DFT results

Compound & Symmetry & System & Method & Remark & Ballistic conductance per width (Fermi level shifted by -0.2 eV) [G₀/nm] & Ballistic conductance per width (Fermi level shifted by -0.1 eV) [G₀/nm] & Ballistic conductance per width (Fermi level shifted by +0.1 eV) [G₀/nm] & Ballistic conductance per width (Fermi level shifted by +0.2 eV) [G₀/nm] \\
\hline
NbAs (niobium monoarsenide) & I41md & free-standing (001) nanofilm (thickness 0.59 nm), asymmetric slab of 4 atomic layers, Nb-terminated top surface, T = 300 K, transport along the lower-conductivity in-plane <100> direction & r2SCAN meta-GGA & not checked against measurements; magnetic here, unlike the bulk, perhaps spuriously & 3.75 & 2.96 & 2.01 & 2.35 \\